Computed values

Formula & Case & Functional & Remark & Result \\
\hline
OH-substituted 1T-SnSe₂ single layer, OH on the Se sublattice, free-standing & - & r²SCAN+rVV10 & a shallow level, mostly set by the cell's size; depends on the cell's size; such values missed their lab check & transition level above valence band (+1/0) 0.77 eV; transition level below conduction band (+1/0) 0.34 eV; transition level relative to the vacuum level (+1/0) -5.57 eV \\
c-indium(III) oxide & selenium dopant on an oxygen site, charge 0 & DFT (r2SCAN) & - & Bader charge of O (one atom 4.5 Å from the defect's centre) -1.28 e \\
surface reaction CCHCH₂CC_ads → CCHCHCC_ads + H_ads on single-crystal Ru(0001) & - & harmonic transition-state theory on optB88-vdW//rev-vdW-DF2 & the same calculation in rev-vdW-DF2 missed its lab check on barriers & log10 of the forward rate constant in s⁻¹ (200 °C) 4.7; log10 of the forward rate constant in s⁻¹ (300 °C) 6.1; log10 of the forward rate constant in s⁻¹ (400 °C) 7.2; log10 of the backward rate constant in s⁻¹ (300 °C, per site at unit coverages) 4.1 \\
amorphous InGaZnO4 of low density (4.75 g/cm³) & In atom (with a share of the trapped electrons; neighbours O at 2.17, 2.30 and 2.51 Å; nearest metal Zn at 3.14 Å; 3.22 Å from the defect) at an O vacancy holding one H (charge -1; as H on metal; the missing O was bonded to 2 In, 1 Ga and 1 Zn; nearest metals Zn at 2.1 Å, Ga at 2.2 Å, In at 2.6 Å, Ga at 3.2 Å and In at 3.2 Å) & LAK ΔSCF on r²SCAN geometries & not checked against measurements; a learned potential made the glass; it may ionize in a larger cell; metals trap two of the electrons, and in HSE06 such forms are almost never as stable as charge +1; includes a lasting rearrangement of the glass; without the cell's charged background, about 0.2 eV higher per unit of positive charge & core-level In 3d binding-energy shift (relative to its element's mean in the defect-free film) -0.98 eV \\